Computed values

[PBE0-D3(BJ)//ωB97X-D3(BJ)] gaseous AlMe(O2CH), name: (formato)(methyl)aluminium (remark: not checked against measurements): vertical ionization energy = 7.43 eV, adiabatic ionisation potential (AIP) = 6.39 eV, E(neutral) − E(anion) with both at the neutral equilibrium geometry = 0.49 eV, EA_ad (rearranged anion structure) = 1.03 eV, vertical detachment energy of the isomerized anion = 2.00 eV
[PBE0-D3(BJ)//ωB97X-D3(BJ)] gaseous Pt(C2H4)(CO)2, name: dicarbonyl(ethylene)platinum (remark: not checked against measurements): vertical ionization energy = 9.20 eV, adiabatic ionisation potential (AIP) = 8.43 eV, E(neutral) − E(anion) with both at the neutral equilibrium geometry = 0.33 eV, adiabatic electron affinity EA_ad = 0.51 eV, vertical electron detachment energy of the anion = 0.54 eV
[B2GP-PLYP-D3(BJ)//ωB97X-D3(BJ)] gaseous BMe(NMe3), name: methyl(trimethylamine)boron (remark: not checked against measurements): vertical ionization energy = 5.65 eV, adiabatic ionisation potential (AIP) = 5.08 eV
[PBE0-D3(BJ)//ωB97X-D3(BJ)] gaseous InF3, name: indium trifluoride (remark: not checked against measurements): vertical ionization energy = 13.53 eV, adiabatic ionisation potential (AIP) = 12.76 eV, E(neutral) − E(anion) with both at the neutral equilibrium geometry = 1.50 eV, adiabatic electron affinity EA_ad = 2.50 eV, vertical electron detachment energy of the anion = 3.57 eV
[r2SCAN-D4//ωB97X-D3(BJ)] gaseous Ti(CH2SiMe3)Cl3, name: trichloro(trimethylsilylmethyl)titanium (remark: not checked against measurements): vertical ionization energy = 9.42 eV, E(neutral) − E(anion) with both at the neutral equilibrium geometry = 1.39 eV, adiabatic electron affinity EA_ad = 1.97 eV, vertical electron detachment energy of the anion = 2.33 eV
[B2GP-PLYP-D3(BJ)//ωB97X-D3(BJ)] gaseous PEt3, name: triethylphosphine: vertical ionization energy = 8.19 eV
[PBE0-D3(BJ)//ωB97X-D3(BJ)] gaseous Si(OH)(OMe)2, name: hydroxodimethoxosilicon (remark: not checked against measurements): vertical ionization energy = 7.85 eV, adiabatic ionisation potential (AIP) = 6.36 eV, E(neutral) − E(anion) with both at the neutral equilibrium geometry = 0.46 eV, adiabatic electron affinity EA_ad = 1.28 eV, vertical electron detachment energy of the anion = 2.27 eV
[PBE0-D3(BJ)//ωB97X-D3(BJ)] gaseous CoBr(CO)3, name: bromotricarbonylcobalt (remark: not checked against measurements; a ground state's spin is unsure): vertical ionization energy = 8.85 eV, adiabatic ionisation potential (AIP) = 8.48 eV, adiabatic electron affinity EA_ad = 2.02 eV
[r2SCAN-D4//ωB97X-D3(BJ)] gaseous Ta(NH2)3, name: triamidotantalum (remark: not checked against measurements): vertical ionization energy = 5.61 eV, adiabatic ionisation potential (AIP) = 5.33 eV
[r2SCAN-D4//ωB97X-D3(BJ)] gaseous HNSi, name: iminosilylene (remark: this method's mean absolute error is over its lab check's limit): vertical ionization energy = 10.48 eV
[CCSD(T)//ωB97X-D3(BJ)] gaseous SiCl(NH2), name: amidochlorosilicon (remark: not checked against measurements): vertical ionization energy = 9.55 eV, adiabatic ionisation potential (AIP) = 9.01 eV, adiabatic electron affinity EA_ad = 0.16 eV, vertical electron detachment energy of the anion = 1.09 eV
[B2GP-PLYP-D3(BJ)//ωB97X-D3(BJ)] gaseous Ir(NH2)3, name: triamidoiridium (remark: not checked against measurements): vertical ionization energy = 7.65 eV, adiabatic ionisation potential (AIP) = 7.68 eV, adiabatic electron affinity EA_ad = -0.09 eV, vertical electron detachment energy of the anion = 1.15 eV
[PBE0-D3(BJ)//ωB97X-D3(BJ)] gaseous Ir(CO)(PH3), name: carbonyl(phosphine)iridium (remark: not checked against measurements): vertical ionization energy = 7.69 eV, vertical electron detachment energy of the anion = 1.80 eV
[CCSD(T)//ωB97X-D3(BJ)] gaseous isoprene, name: 2-methyl-1,3-butadiene: vertical ionization energy = 9.06 eV, adiabatic ionisation potential (AIP) = 8.82 eV
[ωB97M-V//ωB97X-D3(BJ)] gaseous GeCl(NMe2), name: chloro(dimethylamido)germanium (remark: not checked against measurements): vertical ionization energy = 8.95 eV, adiabatic ionisation potential (AIP) = 8.33 eV, E(neutral) − E(anion) with both at the neutral equilibrium geometry = 0.10 eV, adiabatic electron affinity EA_ad = 0.54 eV, vertical electron detachment energy of the anion = 1.33 eV
[r2SCAN-D4//ωB97X-D3(BJ)] gaseous InMe2(tBu), name: (tert-butyl)dimethylindium (remark: not checked against measurements): vertical ionization energy = 7.64 eV, adiabatic ionisation potential (AIP) = 6.74 eV, adiabatic electron affinity EA_ad = 0.55 eV, vertical electron detachment energy of the anion = 1.17 eV